First-principles data

## a-InGaZnO (In:Ga:Zn = 1:3:6), O atom (bonded to 1 Ga and 2 Zn; to 1 Ga and 3 Zn without the defect; 2.86 Å from the defect) at an O vacancy with one H 4.0 Å away (charge -1; as H on metal; the missing O was bonded to 2 Ga and 2 Zn; the metals nearest to the vacant site are Ga at 1.3 Å, Zn at 1.8 Å, Zn at 2.0 Å, Zn at 3.1 Å and Ga at 3.6 Å)
r²SCAN results
remark: such values missed their lab check; a learned potential made the glass; metals trap two of the electrons, and in HSE06 such forms are almost never as stable as charge +1; includes a lasting rearrangement of the glass
¹⁷O NMR quadrupolar coupling parameter C_Q: 4.39 MHz
asymmetry parameter of the nuclear quadrupole interaction: 0.56

## β-ZrF4(100), ligand transfer F* + CH3COOH → CH3COO* + HF, which hands CH3COO to a top Zr atom (originally bonded to 6 F), 1.54 nm² cell
r²SCAN+rVV10 results
r(O-Zr) at the TS, bond formed: 2.06 Å
r(H-F) at the TS, bond formed: 0.95 Å
interatomic H-O distance in the activated complex (bond cleaved by the reaction): 2.18 Å
lower bound on the magnitude of the transition-state imaginary frequency: 418 cm⁻¹

## monoclinic HfO2 (P21/c), Ti on Hf's site next to interstitial H, net spin 0 μB at charge +1 and 1 μB at charge 0, in a metastable form at charge +1
DD-r²SCAN results
remark: such values missed their lab check
vertical emission energy for recombination of a conduction band electron with the defect in charge state +1: 1.88 eV
vertical absorption energy for exciting an electron from the defect at charge 0 to the conduction band: 4.04 eV

## interstitial N atom in the subsurface layers of the Si/Ti-terminated Ti₅Si₃(0001) slab, 2.1 N atoms/nm², most stable site 2.15 to 4.3 Å deep
r²SCAN+rVV10 on rescaled rev-vdW-DF2 geometries results
remark: the same calculation in rev-vdW-DF2 missed its lab check on pure metals; the slab may have a lower magnetic state
absorption energy of N relative to NH₃(g) − 3/2 H₂(g) (negative = exothermic): -3.37 eV
energy relative to the adsorbed state N*: -1.67 eV

## ordered Hf₀.₅Zr₀.₅O₂ (Pc), point defect S(O), polar orthorhombic phase, Hf and Zr in alternate (001) planes, charge +3, spin 1/2, on the O site with 2 Hf and 1 Zr at a mean 2.11 Å, about C1 symmetry, nucleus: Hf with 7 O at 2.06 to 2.35 Å and 1 S at 2.97 Å, 2.97 Å from the atom with the most spin
DD-PBE0 on HSE06 geometries results
remark: this charge is never the stable one
∫(ρ↑ − ρ↓) dV over the atom's Voronoi cell: 0.001 electrons

## 4H-SiC (P63mc), Ti on Si's site next to interstitial C, 4H polytype, charge -1, spin 1/2, on the quasi-cubic site of Si, about Cs symmetry, nucleus: Si with 4 C at 1.80 to 1.90 Å, 2.62 Å from the atom with the most spin, mean of 2 alike
HSE results
remark: the isotropic part lacks core polarization
²⁹Si HFC A_xx (principal value of smallest magnitude): -131 MHz
²⁹Si hyperfine parameter A_2 (principal values ordered by magnitude): -132 MHz
²⁹Si HF tensor principal value A_ii (largest in magnitude): -159 MHz

## ZrS₂-supported PtSSe layer (S-Pt-Se bottom to top) in AbC AbC registry, sites lettered from the bottom, anions in capitals, strained to a common lattice
HSE06 on r²SCAN+rVV10 geometries results
remark: not checked against measurements
theoretical E_g: 1.43 eV

## bixbyite In2O3 (Ia-3), Be on In's site, charge +1, spin 1, on the In site with 6 O at a mean 2.19 Å, about C1 symmetry
r²SCAN on HSE06 geometries results
remark: a lower, rearranged state exists
summed spin population Σρ(Be): -0.01 electrons
summed spin population Σρ(In): -0.05 electrons
summed spin population Σρ(O): 2.06 electrons